Computed values

HSE06 (partly with r2SCAN force constants) + T-matrix gives Pt on Si's site in 4H-SiC [P63mc] (4H polytype, hexagonal (h) Si site, charge +2) (remark: not checked against measurements; the defect's scattering is probably a little low; a charged defect's resonance can depend on the cell's size; from a small supercell, whose images affect the defect strongly) a lowest phonon scattering resonance frequency (sharp or broad) from phase-shift analysis of 3.3 THz.
PBEsol (partly with r2SCAN force constants) + T-matrix gives a substitutional As impurity at the In site (As_In) in indium gallium zinc oxide (ZnInGaO₄) [R3m, No. 160] (ordered structure, neutral charge state) (remark: not checked against measurements; the real, disordered material conducts heat much less well) a lowest phonon scattering resonance frequency (sharp or broad) from phase-shift analysis of 1.8 THz.
PBEsol (partly with r2SCAN force constants) + T-matrix predicts that F on N's site in BN [F-43m] (charge +2) (remark: not checked against measurements; the defect's scattering is probably a little low; a charged defect's resonance can depend on the cell's size) has a lowest phonon scattering resonance frequency (sharp or broad) from phase-shift analysis of 6.8 THz.
r2SCAN + T-matrix predicts that a substitutional As impurity at the O site (As_O) in monoclinic gallia (threefold-coordinated O site (two tetrahedral Ga neighbors), -1 charge state, As relaxed off-site) (remark: not checked against measurements; the defect's scattering is probably a little low; a charged defect's resonance can depend on the cell's size) has a lowest phonon scattering resonance frequency (sharp or broad) from phase-shift analysis of 2.4 THz.